DFT results

When hexagonal Mg2Au (space group P-62m, No. 189) is calculated with DFT (r2SCAN), the partial DOS of Au 5d states at EF per eV and Au atom is 0.029.
We ran DFT (r2SCAN) on monoclinic Cr2Ru5 (space group C2/c, No. 15) and found that its partial DOS of Cr 3d states at EF per eV and Cr atom is 1.00 and its partial DOS of Ru 4d states at EF per eV and Ru atom is 0.78.
When cubic Ba6Bi2NF (space group Fm-3m, No. 225) is calculated with r²SCAN+rVV10, the partial DOS of Ba 5d states at EF per eV and Ba atom is 0.87, the partial DOS of Bi 6s states at EF per eV and Bi atom is 0.015, the partial DOS of Bi 6p states at EF per eV and Bi atom is 0.087, the partial DOS of N 2p states at EF per eV and N atom is 0.012 and the partial DOS of F 2p states at EF per eV and F atom is 0.013.
We ran DFT (r2SCAN) on orthorhombic CaAg6Ga6 (space group Immm, No. 71) and found that its partial DOS of Ca 3d states at EF per eV and Ca atom is 0.40, its partial DOS of Ag 4d states at EF per eV and Ag atom is 0.053, its partial DOS of Ga 4s states at EF per eV and Ga atom is 0.094 and its partial DOS of Ga 4p states at EF per eV and Ga atom is 0.28.